Computed values

harmonic transition-state theory on RPBE//rev-vdW-DF2 run on the reaction CHCHC* → CCHC* + H* on Rh(211) finished: log10 kf(200 °C) in s⁻¹ = 2.9, log10 kf(300 °C) in s⁻¹ = 4.8, log10 kf(400 °C) in s⁻¹ = 6.1, log10 of the reverse rate coefficient in s⁻¹ per surface site at 300 °C, for unit coverages of the reacting species = 7.5
DFT-HSE06 run on polar o-HfO2 co-doped on the cation sublattice with La (6.25%) and Nb (6.25%), fully relaxed Hf28La2Nb2O64 supercell, one special quasi-random structure (remark: not checked against measurements) finished: isotropic aggregate bulk modulus, (KV + KR)/2 = 199 GPa, Hill average of the shear modulus, μH = 106 GPa
optB88-vdW//r²SCAN+rVV10 run on amorphous Ta2O5 surface bearing 4.7 OH groups per nm², tetrakis(tert-butoxo)hafnium adsorbed, 1.27 nm² surface unit cell (remark: not checked against measurements; crowded by its periodic images; one patch of a glass that a learned potential made; the slab has a lower form) finished: adsorption energy of the intact molecule, negative when bound = -2.67 eV
BEEF-vdW on rev-vdW-DF2 geometries run on bare Ru(0001), ordered monolayer of the phosphonic acid C6H7O3P (R-PO(OH)2 → RPO3H* + ½ H2, R = phenyl) (remark: this kind of calculation missed its lab check) finished: surface density that minimises the energy per adsorbed molecule (3.17, 3.97 and 4.54 compared) = 3.97 molecules/nm²
harmonic transition-state theory on optB88-vdW//rev-vdW-DF2 run on the reaction Al(C2H5)2* + RuCl4* → Al(C2H5)2Cl* + RuCl3* on Al-terminated RuAl(100) (remark: the same calculation in rev-vdW-DF2 missed its lab check on barriers) finished: log10 of the forward rate coefficient in s⁻¹ per surface site at 200 °C, for unit coverages of the reactants = 11.6, log10 of the forward rate coefficient in s⁻¹ per surface site at 300 °C, for unit coverages of the reactants = 11.8, log10 of the forward rate coefficient in s⁻¹ per surface site at 400 °C, for unit coverages of the reactants = 11.9
DFT-r2SCAN run on amorphous In-Ga-Zn-O (In:Ga:Zn = 2:1:1), O atom (bonded to 1 In and 2 Zn; 3.75 Å from the defect) at interstitial H (charge -1; as a hydroxyl; nearest metals In at 2.5 Å, Zn at 2.5 Å, In at 2.6 Å, In at 2.6 Å and Zn at 2.7 Å) (remark: not checked against measurements; a learned potential made the glass; metals trap two of the electrons, and in HSE06 such forms are almost never as stable as charge +1; without the cell's charged background, about 0.2 eV higher per unit of positive charge; with the core hole its sign may differ) finished: O 1s BE shift (initial state only) vs. mean O BE of the defect-free film = -0.46 eV, initial-state O 1s core-level binding energy shift relative to the same atom in the defect-free structure = 0.03 eV
LAK on r²SCAN geometries run on amorphous In-Ga-Zn-O (In:Ga:Zn = 3:2:1), In atom (neighbours O at 2.09, 2.13, 2.15, 2.18 and 2.19 Å; nearest metal In at 3.24 Å; 2.34 Å from the defect) at an O vacancy (charge +1; the missing O was bonded to 3 In; nearest metals In at 2.1 Å, In at 2.2 Å, In at 2.3 Å, Ga at 3.0 Å and Ga at 3.4 Å) (remark: not checked against measurements; a learned potential made the glass; it may ionize in a larger cell; the isotropic part lacks core polarization; this form is never the stable one in HSE06) finished: isotropic ¹¹⁵In HFCC = 122 MHz, principal hyperfine parameter Aii of ¹¹⁵In (smallest in magnitude) = 111 MHz, ¹¹⁵In hyperfine interaction along the principal axis of second-strongest coupling = 114 MHz, principal ¹¹⁵In hyperfine coupling constant of greatest magnitude = 141 MHz
LAK on r²SCAN geometries run on a-InGaZnO4 cooled at a rate of 3 × 10¹² K/s, Zn atom (bonded to 5 O at 1.93 to 2.21 Å), quenched structure 5, no defects (remark: such values missed their lab check; a learned potential made the glass) finished: ⁶⁷Zn NMR quadrupolar coupling parameter C_Q = -18.3 MHz
CCSD(T)//PBE0-D3(BJ) run on gas-phase reaction TaF4(NEt2) → TaF4 + NEt2 (remark: not checked against measurements) finished: bond dissociation enthalpy, ΔH_298 = 369.5 kJ/mol
scalar-relativistic LDA run on beryllium–indium neutral-atom pair in isolation, lowest state found, impact parameter b = 0, vs. Ecm (remark: not checked against measurements) finished: internuclear separation at closest approach for E = 1 eV = 1.818 Å, internuclear separation at closest approach for E = 3 eV = 1.630 Å, internuclear separation at closest approach for E = 10 eV = 1.349 Å, internuclear separation at closest approach for E = 30 eV = 1.067 Å, internuclear separation at closest approach for E = 100 eV = 0.793 Å, internuclear separation at closest approach for E = 300 eV = 0.574 Å
rev-vdW-DF2 run on substitutional gallium impurity on a host site 2.2 Å below the stepped (211) face of iridium (remark: this method missed its lab check on pure metals) finished: energy change on replacing one iridium atom with gallium drawn from gaseous GaH3 less 3/2 H2, the removed atom going to solid iridium = -2.13 eV, ΔE_seg (this site minus the equivalent site at 4.6 Å depth) = -0.50 eV
HSE06-D3(BJ)//r²SCAN+rVV10 run on LaF3 (0001), reaction La(py)* + pyridine(g) → La(py)2* (py = pyridine) at a top La atom (originally bonded to 9 F), surface unit cell of 1.33 nm² (remark: not checked against measurements; a state may be metastable) finished: reaction energy of the ligand's uptake = -0.04 eV